Simulation summary

With PBE0-D3(BJ) on r²SCAN+rVV10 geometries, we obtain for the reaction Al-O + HCl → Al-Cl + H-O of one molecule with one Al-O bond in glassy HfAl₂O₅ (at one 1.68 Å bond picked as typical, with the attacked Al bonded to 4 O, and the leaving O to 2 Al at an angle of 139° to the bond) (remark: a learned potential made the glass) a calculated Γ-point band gap of the cell before the molecule is introduced of 6.43 eV.
With r²SCAN+rVV10, we obtain for the reaction Si-O + HBr → Si-Br + H-O of one molecule with one Si-O bond in glassy La₂Si₂O₇ (at one 1.7 Å bond picked for a low product, with the attacked Si bonded to 4 O, and the leaving O to 2 Si at an angle of 140° to the bond) (remark: a learned potential made the glass; the molecule splits at another bond first) a calculated Γ-point band gap of the product supercell of 4.87 eV.